DFT results

When electron carriers in nevskite (BiSe) is calculated with HSE06 + SOC, the thermopower S with 1e+21 carriers/cm³ at 600 K is -42 uV/K.

When holes in CdGa4As4S (R3m) is calculated with r²SCAN + SOC (remark: The undoped crystal's own electrons and holes change the coefficient by 10 μV/K or more up to 10¹⁸ per cm³ at 900 K, and the second set's often at heavier doping and lower temperature too. Those values hang on the gap, and on giving electrons and holes the same relaxation time. r2SCAN usually makes a gap too narrow. HSE06 gives these bands a gap of 1.17 eV), the thermopower S with 1e+21 carriers/cm³ at 600 K is 68 uV/K.

When electron carriers in trigonal SrCd₂P₂ (P3̄m1) is calculated with HSE06 + SOC, the thermopower S with 1e+18 carriers/cm³ at 600 K is -376 uV/K, the thermopower S with 1e+19 carriers/cm³ at 600 K is -215 uV/K and the thermopower S with 1e+20 carriers/cm³ at 600 K is -132 uV/K.

When holes in CuCoZrS4 (Imma) is calculated with HSE06 + SOC, the thermopower S with 1e+18 carriers/cm³ at 600 K is 639 uV/K, the thermopower S with 1e+19 carriers/cm³ at 600 K is 443 uV/K, the thermopower S with 1e+20 carriers/cm³ at 600 K is 253 uV/K and the thermopower S with 1e+21 carriers/cm³ at 600 K is 94 uV/K.

When electron carriers in tetragonal HfSiSe (P4/nmm) is calculated with HSE06 + SOC, the thermopower S with 1e+18 carriers/cm³ at 600 K is -4 uV/K, the thermopower S with 1e+19 carriers/cm³ at 600 K is -4 uV/K, the thermopower S with 1e+20 carriers/cm³ at 600 K is -4 uV/K and the thermopower S with 1e+21 carriers/cm³ at 600 K is -1 uV/K.

We ran r²SCAN + SOC on hole carriers in orthorhombic BaSrGe (Pnma) (remark: The undoped crystal's own electrons and holes change the coefficient by 10 μV/K or more up to 10¹⁸ per cm³ at 300 K, up to 10¹⁹ at 600 K and up to 10²⁰ at 900 K, and the second set's often at heavier doping and lower temperature too. Those values, of which some even have their sign reversed, hang on the gap, and on giving electrons and holes the same relaxation time. r2SCAN usually makes a gap too narrow. HSE06 gives these bands a gap of 0.36 eV) and found that its thermopower S with 1e+21 carriers/cm³ at 600 K is 67 uV/K.

We ran HSE06 + SOC on electron carriers in monoclinic CaScAlSiO₆ (C2) and found that its thermopower S with 1e+18 carriers/cm³ at 600 K is -782 uV/K, its thermopower S with 1e+19 carriers/cm³ at 600 K is -583 uV/K, its thermopower S with 1e+20 carriers/cm³ at 600 K is -385 uV/K and its thermopower S with 1e+21 carriers/cm³ at 600 K is -189 uV/K.

When electron carriers in trigonal Sn₂As₂Te₅ (P3̄m1) is calculated with r²SCAN + SOC (remark: The undoped crystal's own electrons and holes change the coefficient by 10 μV/K or more up to 10¹⁹ per cm³ at 300 K, up to 10²⁰ at 600 K and up to 10²⁰ at 900 K, and the second set's often at heavier doping and lower temperature too. Those values, of which some even have their sign reversed, hang on the gap, and on giving electrons and holes the same relaxation time. r2SCAN usually makes a gap too narrow), the thermopower S with 1e+21 carriers/cm³ at 600 K is -104 uV/K.

When hole carriers in orthorhombic K₄P₃ (Cmcm) is calculated with r²SCAN + SOC (remark: The undoped crystal's own electrons and holes change the coefficient by 10 μV/K or more up to 10²¹ per cm³ at 300 K, up to 10²¹ at 600 K and up to 10²¹ at 900 K, and the second set's often at heavier doping and lower temperature too. Those values, of which some even have their sign reversed, hang on the overlap, and on giving electrons and holes the same relaxation time. r2SCAN can close a real gap. HSE06 gives these bands no gap), the thermopower S with 1e+18 carriers/cm³ at 600 K is 3 uV/K and the thermopower S with 1e+19 carriers/cm³ at 600 K is 3 uV/K.

We ran r²SCAN + SOC on hole carriers in rhombohedral InGa₅As₄ (R3m) (remark: The undoped crystal's own electrons and holes change the coefficient by 10 μV/K or more up to 10²⁰ per cm³ at 300 K, up to 10²⁰ at 600 K and up to 10²⁰ at 900 K, and the second set's often at heavier doping and lower temperature too. Those values, of which some even have their sign reversed, hang on the overlap, and on giving electrons and holes the same relaxation time. r2SCAN can close a real gap. HSE06 gives these bands no gap) and found that its thermopower S with 1e+18 carriers/cm³ at 600 K is -6 uV/K, its thermopower S with 1e+19 carriers/cm³ at 600 K is -6 uV/K and its thermopower S with 1e+21 carriers/cm³ at 600 K is -3 uV/K.

We ran r²SCAN + SOC on hole carriers in orthorhombic SrP₈N₁₄ (Cmcm) and found that its thermopower S with 1e+18 carriers/cm³ at 600 K is 700 uV/K, its thermopower S with 1e+19 carriers/cm³ at 600 K is 502 uV/K, its thermopower S with 1e+20 carriers/cm³ at 600 K is 304 uV/K and its thermopower S with 1e+21 carriers/cm³ at 600 K is 114 uV/K.

When electron carriers in hexagonal Ba₃Ir(CN)₃ (P6₃/m) is calculated with r²SCAN + SOC (remark: The undoped crystal's own electrons and holes change the coefficient by 10 μV/K or more up to 10¹⁸ per cm³ at 600 K and up to 10¹⁹ at 900 K, and the second set's often at heavier doping and lower temperature too. Those values hang on the gap, and on giving electrons and holes the same relaxation time. r2SCAN usually makes a gap too narrow. HSE06 gives these bands a gap of 1.15 eV), the thermopower S with 1e+21 carriers/cm³ at 600 K is -44 uV/K.

We ran HSE06 + SOC on hole carriers in rhombohedral CuInS₂ (R3m) and found that its thermopower S with 1e+18 carriers/cm³ at 600 K is -31 uV/K, its thermopower S with 1e+19 carriers/cm³ at 600 K is 11 uV/K, its thermopower S with 1e+20 carriers/cm³ at 600 K is 190 uV/K and its thermopower S with 1e+21 carriers/cm³ at 600 K is 88 uV/K.

We ran HSE06 + SOC on electron carriers in triclinic CaB₄O₆F₂ (P1̄) and found that its thermopower S with 1e+21 carriers/cm³ at 600 K is -41 uV/K.

We ran r²SCAN + SOC on hole carriers in rhombohedral Ga₂S₃ (R3̄m) (remark: The undoped crystal's own electrons and holes change the coefficient by 10 μV/K or more up to 10¹⁹ per cm³ at 600 K and up to 10²⁰ at 900 K, and the second set's often at heavier doping and lower temperature too. Those values, of which some even have their sign reversed, hang on the gap, and on giving electrons and holes the same relaxation time. r2SCAN usually makes a gap too narrow. HSE06 gives these bands a gap of 1.01 eV) and found that its thermopower S with 1e+18 carriers/cm³ at 600 K is -5 uV/K.

We ran HSE on electron carriers in monoclinic Bi₂Te₂O₅(TeO₃)₂ and found that its thermopower S with 1e+18 carriers/cm³ at 600 K is -672 uV/K, its thermopower S with 1e+19 carriers/cm³ at 600 K is -474 uV/K, its thermopower S with 1e+20 carriers/cm³ at 600 K is -278 uV/K and its thermopower S with 1e+21 carriers/cm³ at 600 K is -97 uV/K.

We ran HSE06 + SOC on electron carriers in alpha-BaCaAlF₇ and found that its thermopower S with 1e+18 carriers/cm³ at 600 K is -500 uV/K, its thermopower S with 1e+19 carriers/cm³ at 600 K is -304 uV/K and its thermopower S with 1e+20 carriers/cm³ at 600 K is -127 uV/K.

We ran HSE06 + SOC on hole carriers in monoclinic Al(OH)₂Cl·2H₂O (C2/c) (remark: The holes are so heavy that they may hop rather than move in bands, which the calculation assumes) and found that its thermopower S with 1e+18 carriers/cm³ at 600 K is 876 uV/K, its thermopower S with 1e+19 carriers/cm³ at 600 K is 678 uV/K, its thermopower S with 1e+20 carriers/cm³ at 600 K is 480 uV/K and its thermopower S with 1e+21 carriers/cm³ at 600 K is 281 uV/K.

When hole carriers in tetragonal CaAu₂O₄ (I4₁/a) is calculated with HSE06 + SOC, the thermopower S with 1e+18 carriers/cm³ at 600 K is 763 uV/K, the thermopower S with 1e+19 carriers/cm³ at 600 K is 565 uV/K, the thermopower S with 1e+20 carriers/cm³ at 600 K is 369 uV/K and the thermopower S with 1e+21 carriers/cm³ at 600 K is 192 uV/K.

When electron carriers in orthorhombic La₄SiO₈ (Pnma) is calculated with r²SCAN + SOC (remark: The electrons are so heavy that they may hop rather than move in bands, which the calculation assumes), the thermopower S with 1e+18 carriers/cm³ at 600 K is -783 uV/K, the thermopower S with 1e+19 carriers/cm³ at 600 K is -584 uV/K, the thermopower S with 1e+20 carriers/cm³ at 600 K is -386 uV/K and the thermopower S with 1e+21 carriers/cm³ at 600 K is -186 uV/K.

We ran r²SCAN + SOC on hole carriers in 6H-CdI₂ (P3m1) and found that its thermopower S with 1e+18 carriers/cm³ at 600 K is 699 uV/K, its thermopower S with 1e+19 carriers/cm³ at 600 K is 501 uV/K, its thermopower S with 1e+20 carriers/cm³ at 600 K is 311 uV/K and its thermopower S with 1e+21 carriers/cm³ at 600 K is 147 uV/K.

We ran HSE06 + SOC on electron carriers in hexagonal BaZnSi (P6₃/mmc) and found that its thermopower S with 1e+18 carriers/cm³ at 600 K is 0 uV/K.

When hole carriers in tetragonal Ba₂AgSbO₆ (I4/m) is calculated with HSE06 + SOC, the thermopower S with 1e+18 carriers/cm³ at 600 K is 832 uV/K, the thermopower S with 1e+19 carriers/cm³ at 600 K is 633 uV/K, the thermopower S with 1e+20 carriers/cm³ at 600 K is 436 uV/K and the thermopower S with 1e+21 carriers/cm³ at 600 K is 245 uV/K.

We ran r²SCAN + SOC on hole carriers in hexagonal InAl₃Te₄ (P6₃mc) (remark: The undoped crystal's own electrons and holes change the coefficient by 10 μV/K or more up to 10¹⁸ per cm³ at 900 K, and the second set's often at heavier doping and lower temperature too. Those values hang on the gap, and on giving electrons and holes the same relaxation time. r2SCAN usually makes a gap too narrow. HSE06 gives these bands a gap of 1.27 eV) and found that its thermopower S with 1e+20 carriers/cm³ at 600 K is 124 uV/K.